Calculated properties

Formula	Space group	Method	Result	measured
BiBa2Rb3I4	P6_3/mmc, hexagonal	r2SCAN	mass density 4.16 g/cm^3; energy above the convex hull of competing phases 23 meV atom⁻¹; cohesive energy Ec 3.01 eV per atom	-
ZrSi2	Cmcm	r2SCAN	mass density 4.87 g/cm^3; energy above the convex hull of competing phases -4 meV atom⁻¹; cohesive energy Ec 5.67 eV per atom; total DOS at the Fermi energy 0.21 per eV per atom	density 4860 kg/m³ (orthorhombic)
CuBaP	P6_3/mmc, hexagonal	PBE	mass density 5.44 g/cm^3; energy above the convex hull of competing phases -71 meV atom⁻¹; cohesive energy Ec 3.74 eV per atom; total DOS at the Fermi energy 0.14 per eV per atom	-
Ca3NF3	Pm-3m, cubic	r2SCAN+rVV10	mass density 2.94 g/cm^3; energy above the convex hull of competing phases 43 meV atom⁻¹; cohesive energy Ec 5.13 eV per atom	-
NbZr2NiTe6	P6_322, hexagonal	LDA	mass density 7.82 g/cm^3; total DOS at the Fermi energy 0.77 per eV per atom	-
RhAlLa2O6	P2_1/c, monoclinic	r2SCAN+rVV10	mass density 7.21 g/cm^3; energy above the convex hull of competing phases 16 meV atom⁻¹; cohesive energy Ec 6.57 eV per atom	-
Ni2Li13N5	P-3m1, trigonal	r2SCAN	mass density 2.14 g/cm^3; energy above the convex hull of competing phases -8 meV atom⁻¹; cohesive energy Ec 3.12 eV per atom	-
Zr2As	I4/mmm, tetragonal	r2SCAN	mass density 7.22 g/cm^3; energy above the convex hull of competing phases 43 meV atom⁻¹; cohesive energy Ec 5.76 eV per atom; total DOS at the Fermi energy 0.61 per eV per atom	-
BiCe4O4Cl	Cmmm, orthorhombic	r2SCAN+rVV10	mass density 6.94 g/cm^3; energy above the convex hull of competing phases 14 meV atom⁻¹; cohesive energy Ec 6.37 eV per atom	-
Mg2P	P-3m1, trigonal	r2SCAN	mass density 1.91 g/cm^3; energy above the convex hull of competing phases 161 meV atom⁻¹; cohesive energy Ec 2.79 eV per atom	-
Zn3MgSe4	P-43m, cubic	r2SCAN+rVV10	mass density 4.77 g/cm^3; energy above the convex hull of competing phases 20 meV atom⁻¹; cohesive energy Ec 3.18 eV per atom	-
La8Ni4Al4I3	P-6m2	PBE	mass density 5.20 g/cm^3; energy above the convex hull of competing phases 47 meV atom⁻¹; cohesive energy Ec 4.36 eV per atom; total DOS at the Fermi energy 0.71 per eV per atom	-